First-principles data

crystal	system	functional	remark	¹⁷O isotropic hyperfine coupling constant [MHz]	¹⁷O hyperfine principal value (smallest in magnitude) [MHz]	¹⁷O hyperfine principal value (intermediate in magnitude) [MHz]	¹⁷O hyperfine principal value (largest in magnitude) [MHz]
amorphous In-Ga-Zn oxide (In:Ga:Zn = 1:4:1)	O atom (neighbours Ga at 1.85 Å (which has 4 O), Zn at 2.01 Å (4 O), Zn at 2.07 Å (5 O); 3.06 Å from the defect) at an O vacancy holding one H (charge 0; as H on metal; the missing O was bonded to 1 In, 1 Ga and 1 Zn; nearest metals Zn at 2.3 Å, Ga at 2.4 Å, In at 2.6 Å, Ga at 2.9 Å and Zn at 3.1 Å)	HSE06 on r²SCAN geometries	not checked against measurements; a learned potential made the glass; this form is never the stable one in HSE06	-99.0	-80.0	-80.0	-137